Calculated properties

According to HSE06 + SOC, electrons as charge carriers in huntite-type YAl3(BO3)4 has a largest ratio of power factor to scattering time at room temperature of 13 ×10¹⁰ W/(m K² s), a largest ratio of power factor to scattering time at 600 K of 16 ×10¹⁰ W/(m K² s) and a largest ratio of power factor to scattering time at 900 K of 15 ×10¹⁰ W/(m K² s).